{"formula": "ordered GaSe0.5S0.5", "sg": "C2/m", "case": "2D form, 2 layers thick", "xc": "rev-vdW-DF2", "valence band maximum below the vacuum level [eV]": 5.8}
{"formula": "ordered Ga0.5Al0.5P", "sg": "P-4m2", "case": "(100) face, slab thickness = 9.6 Å", "xc": "LDA", "valence band maximum below the vacuum level [eV]": 5.6}
{"formula": "Pb2S2SeSn", "sg": "Cm", "case": "(010) face, slab thickness = 4.3 Å", "xc": "PBE", "valence band maximum below the vacuum level [eV]": 4.6}
{"formula": "Cl4H2Mg3", "sg": "I4/mmm", "case": "(100) face, slab thickness = 7.3 Å", "xc": "PBEsol", "valence band maximum below the vacuum level [eV]": 7.4}
{"formula": "Sc2Te3", "sg": "R-3m", "case": "2D form, 3 layers thick", "xc": "r2SCAN+rVV10", "valence band maximum below the vacuum level [eV]": 5.5}
{"formula": "diamond cubic Si", "case": "(110) face, H-terminated 5.8 Å slab", "xc": "LDA", "valence band maximum below the vacuum level [eV]": 4.8}
{"formula": "cubic Rb2S", "case": "(111) face, slab thickness = 18.1 Å", "xc": "PBE+D3", "valence band maximum below the vacuum level [eV]": 2.9}
{"formula": "CdPSe3", "sg": "R-3", "case": "sheet, 1 layer", "xc": "rev-vdW-DF2", "valence band maximum below the vacuum level [eV]": 5.8}
{"formula": "Ge2N2O", "sg": "Cmc21", "case": "(010) face, slab thickness = 11.7 Å", "xc": "MS2", "valence band maximum below the vacuum level [eV]": 6.8}
{"formula": "ordered In0.5Al0.5N", "sg": "Pna21", "case": "(100) face, slab thickness = 8.6 Å", "xc": "PBEsol", "valence band maximum below the vacuum level [eV]": 5.4}
{"formula": "ordered In0.5Ga0.5Se", "sg": "C2/m", "case": "2D form, 4 layers thick", "xc": "r2SCAN+D3(BJ)", "valence band maximum below the vacuum level [eV]": 5.6}
{"formula": "ordered Ge0.75Sn0.25", "sg": "P21/m", "case": "(010) face, H-terminated 4.1 Å slab", "xc": "vdW-DF2", "valence band maximum below the vacuum level [eV]": 5.6}
{"formula": "Be4Mg2NP3", "sg": "Cm", "case": "(010) face, slab thickness = 3.5 Å", "xc": "PBEsol", "valence band maximum below the vacuum level [eV]": 5.4}
{"formula": "Cs2F6Ge", "sg": "Fm-3m", "case": "(110) face, slab thickness = 6.5 Å", "xc": "PBE", "valence band maximum below the vacuum level [eV]": 7.9}
{"formula": "In2SeS", "sg": "P3m1", "case": "sheet, 1 layer", "xc": "HSE06@PBE", "remark": "doubtful", "valence band maximum below the vacuum level [eV]": 6.6}
{"formula": "BiSbTe3", "sg": "R3m", "case": "sheet, 2 layers", "xc": "PBE+D3(BJ)", "remark": "doubtful", "valence band maximum below the vacuum level [eV]": 4.8}
{"formula": "AlBr4Tl", "sg": "C2/m", "case": "2D form, 2 layers thick", "xc": "LDA", "valence band maximum below the vacuum level [eV]": 6.7}
{"formula": "AsGe", "case": "2D form", "xc": "PBEsol", "valence band maximum below the vacuum level [eV]": 5.2}
{"formula": "LaCuO2", "case": "(11-20) film, about 8 Å thick, with Al for the outermost La", "xc": "HSEsol", "valence band maximum below the vacuum level [eV]": 6.4}
{"formula": "GaNbO4", "sg": "C2/m", "case": "(001) face, slab thickness = 6.3 Å", "xc": "PBEsol", "valence band maximum below the vacuum level [eV]": 7.0}
{"formula": "GaIn5Te6", "case": "2D form", "xc": "PBEsol", "valence band maximum below the vacuum level [eV]": 5.4}
{"formula": "B4N3P", "sg": "R-3m", "case": "2D form, 1L", "xc": "LDA", "remark": "doubtful", "valence band maximum below the vacuum level [eV]": 6.1}
{"formula": "Ca2IN", "sg": "R-3m", "case": "(11-20) face, slab thickness = 7.5 Å", "xc": "LDA", "valence band maximum below the vacuum level [eV]": 3.6}
{"formula": "rutile GeO2", "sg": "P42/mnm", "case": "(001) surface, 4.3 Å film", "xc": "PBE+rVV10L", "valence band maximum below the vacuum level [eV]": 6.9}
{"formula": "ScInN2", "case": "(110) film, about 9 Å thick ({100} on the underlying cubic axes), with Y for the outermost Sc", "xc": "HSEsol", "valence band maximum below the vacuum level [eV]": 3.7}
{"formula": "GeSiO4", "sg": "C2221", "case": "(110) surface, 5.0 Å film", "xc": "r²SCAN", "valence band maximum below the vacuum level [eV]": 8.8}
{"formula": "m-HfO2", "case": "(010) face, slab thickness = 5.2 Å", "xc": "LAK", "valence band maximum below the vacuum level [eV]": 4.1}
{"formula": "Ag4BrClI2", "sg": "I4mm", "case": "sheet, 2 layers", "xc": "PBE0@PBE", "remark": "doubtful", "valence band maximum below the vacuum level [eV]": 7.5}
{"formula": "claudetite (As2O3)", "sg": "P21/c", "case": "sheet, 1 layer", "xc": "PBE+D3(BJ)", "valence band maximum below the vacuum level [eV]": 6.1}
{"formula": "CdHgS2", "sg": "Pmn21", "case": "(100) surface, 6.3 Å film", "xc": "HSE06@PBE", "valence band maximum below the vacuum level [eV]": 6.6}
{"formula": "Sb2SeTe2", "sg": "R3m", "case": "2D form, 2 layers thick", "xc": "r2SCAN+D3(BJ)", "remark": "doubtful", "valence band maximum below the vacuum level [eV]": 4.5}
{"formula": "Se3Zr", "sg": "P21/m", "case": "2D form, 1L", "xc": "r²SCAN", "valence band maximum below the vacuum level [eV]": 5.5}